Calculated properties

formula, space group, method, result
LaAu2GaGe, P4/nmm, r²SCAN, mean Bader basin volume (La) 22.3 Å³; mean Bader basin volume (Au) 24.1 Å³; mean Bader basin volume (Ga) 15.8 Å³; mean Bader basin volume (Ge) 17.8 Å³
RaBPO5, P3221, r2SCAN shifted to the HSE06 gap, refractive index at long wavelengths 1.66; electronic permittivity 2.74; refractive index at 589 nm 1.67; birefringence at long wavelengths 0.016; birefringence at 589 nm 0.017; Abbe number 85
Ba3PbI2, C2/c, r2SCAN+rVV10, states at the Fermi level per eV per atom of its element (Ba 5d) 0.054; states at the Fermi level per eV per atom of its element (Pb 6s) 0.00; states at the Fermi level per eV per atom of its element (Pb 6p) 0.19; states at the Fermi level per eV per atom of its element (I 5p) 0.002
DyCuAl, P-62m, r²SCAN, states at the Fermi level per eV per atom of its element (Dy 5d) 0.91; states at the Fermi level per eV per atom of its element (Cu 3d) 0.095; states at the Fermi level per eV per atom of its element (Al 3p) 0.53